We ran r2SCAN+rVV10 on trisilylamine adsorbed on bare cubic TaN(100), distorted (coverage 0.65 per nm², intact) (remark: the thin slab distorts; the surface is metastable, as it has a lower form; at best metastable, as a reacted form is lower in r2SCAN+rVV10; a bond of the surface opens) and found that its shortest bond from adsorbate N to surface Ta is 2.31 Å, its shortest bond from adsorbate H to surface Ta is 1.91 Å, its shortest bond from adsorbate Si to surface N is 1.76 Å, its largest change in Si-H bond length on adsorption is 0.244 Å and its largest change in Si-N bond length on adsorption is 0.170 Å.